Simulation summary

We ran r2SCAN+rVV10 on Si2H6 adsorbed on fluorinated bixbyite In2O3(111), with 3.4 bridging F per nm² (coverage 0.56 per nm², intact) (remark: at best metastable, as a reacted form is lower in r2SCAN+rVV10; a bond of the surface opens) and found that its vacuum level shift on adsorption is -0.13 eV.